First-principles data

Formula  Theory  Result
gas-phase reaction IrHF2 → IrF + HF  PBE0-D3(BJ)  magnitude of the imaginary vibrational frequency at the first-order saddle point 941 cm-1; d_TS(Ir-H), breaking bond 1.737 Å; d_TS(Ir-F), breaking bond 2.020 Å; TS F-H bond distance (bond being made) 1.130 Å
gas-phase reaction HfCl3(NEt2) → HfCl3(NHEt) + C2H4  PBE0-D3(BJ)  magnitude of the imaginary vibrational frequency at the first-order saddle point 683 cm-1; d_TS(C-H), breaking bond 1.847 Å; d_TS(N-C), breaking bond 1.581 Å; TS N-H bond distance (bond being made) 1.107 Å
the gas-phase reaction BHBr2 → BBr + HBr  ωB97M-V  abs(ν_imag) at the TS 584 cm-1; d_TS(B-H), breaking bond 1.429 Å; d_TS(B-Br), breaking bond 2.849 Å; Br···H distance in the TS geometry (bond making) 1.646 Å
the gas-phase reaction Al(NMe2)3 → AlH(NMe2)2 + MeN=CH2  PBE0-D3(BJ)  magnitude of the imaginary vibrational frequency at the first-order saddle point 491 cm-1; d_TS(C-H), breaking bond 1.823 Å; d_TS(Al-N), breaking bond 1.999 Å; TS Al-H bond distance (bond being made) 1.710 Å
gas-phase reaction Si3H8 → SiH3SiSiH3 + H2  PBE0-D3(BJ)  abs(ν_imag) at the TS 619 cm-1; shortest Si-H distance in the transition state (breaking bond) 1.576 Å; longest Si-H distance in the transition state (breaking bond) 1.656 Å; r‡(H–H), forming bond 1.019 Å
gas-phase reaction Mo(OMe)6 + H2O → Mo(OH)(OMe)5 + MeOH  PBE0-D3(BJ)  magnitude of the imaginary vibrational frequency at the first-order saddle point 635 cm-1; d_TS(O-H), breaking bond 1.166 Å; d_TS(Mo-O), breaking bond 2.221 Å; TS O-H bond distance (bond being made) 1.201 Å; TS Mo-O bond distance (bond being made) 2.242 Å
gas-phase reaction V(OMe)4 → VH(OMe)3 + HCHO  PBE0-D3(BJ)  magnitude of the imaginary vibrational frequency at the first-order saddle point 97 cm-1; d_TS(C-H), breaking bond 2.101 Å; d_TS(V-O), breaking bond 2.595 Å; TS V-H bond distance (bond being made) 1.661 Å
gas-phase reaction FeCp2 + NH3 → FeCp(NH2) + CpH  PBE0-D3(BJ)  magnitude of the imaginary vibrational frequency at the first-order saddle point 806 cm-1; d_TS(N-H), breaking bond 1.511 Å; d_TS(Fe-C), breaking bond 3.052 Å; TS C-H bond distance (bond being made) 1.243 Å; TS Fe-N bond distance (bond being made) 1.913 Å
gas-phase reaction SiBr4 + HF → SiFBr3 + HBr  PBE0-D3(BJ)  magnitude of the imaginary vibrational frequency at the first-order saddle point 197 cm-1; d_TS(F-H), breaking bond 1.028 Å; d_TS(Si-Br), breaking bond 2.528 Å; TS Br-H bond distance (bond being made) 1.844 Å; TS Si-F bond distance (bond being made) 1.924 Å
the gas-phase reaction cyclo[C(CH2CH3)(SiCl3)CHCHCHCH] → cyclo[C(CHCH3)CHCHCHCH] + SiHCl3  PBE0-D3(BJ)  abs(ν_imag) at the TS 411 cm-1; d_TS(C-H), breaking bond 1.756 Å; d_TS(Si-C), breaking bond 2.346 Å; Si···H distance in the TS geometry (bond making) 1.53 Å
gas-phase reaction PH2(NEt2) → PH2(NHEt) + C2H4  PBE0-D3(BJ)  magnitude of the imaginary vibrational frequency at the first-order saddle point 1061 cm-1; d_TS(C-H), breaking bond 1.724 Å; d_TS(N-C), breaking bond 1.606 Å; TS N-H bond distance (bond being made) 1.138 Å
gas-phase reaction SbH2Ph → SbH + C6H6  PBE0-D3(BJ)  magnitude of the imaginary vibrational frequency at the first-order saddle point 870 cm-1; d_TS(Sb-H), breaking bond 1.822 Å; d_TS(Sb-C), breaking bond 2.267 Å; TS C-H bond distance (bond being made) 1.381 Å
the gas-phase reaction GeMe3(NEt2) → GeHMe3 + EtN=CHMe  PBE0-D3(BJ)  magnitude of the imaginary vibrational frequency at the first-order saddle point 670 cm-1; d_TS(C-H), breaking bond 2.083 Å; d_TS(Ge-N), breaking bond 1.994 Å; TS Ge-H bond distance (bond being made) 1.996 Å
gas-phase reaction Sn(OiPr)4 + H2O → Sn(OH)(OiPr)3 + iPrOH  PBE0-D3(BJ)  magnitude of the imaginary vibrational frequency at the first-order saddle point 960 cm-1; d_TS(O-H), breaking bond 1.243 Å; d_TS(Sn-O), breaking bond 2.122 Å; TS O-H bond distance (bond being made) 1.185 Å; TS Sn-O bond distance (bond being made) 2.157 Å
gas-phase reaction GeMe3(OiPr) → GeMe3(OH) + propene  PBE0-D3(BJ)  magnitude of the imaginary vibrational frequency at the first-order saddle point 1909 cm-1; d_TS(C-H), breaking bond 1.411 Å; d_TS(O-C), breaking bond 1.869 Å; TS O-H bond distance (bond being made) 1.236 Å
gas-phase reaction As(NMe2)3 + NH3 → As(NH2)(NMe2)2 + HNMe2  PBE0-D3(BJ)  magnitude of the imaginary vibrational frequency at the first-order saddle point 254 cm-1; d_TS(N-H), breaking bond 1.546 Å; d_TS(As-N), breaking bond 2.060 Å; TS N-H bond distance (bond being made) 1.106 Å; TS As-N bond distance (bond being made) 2.323 Å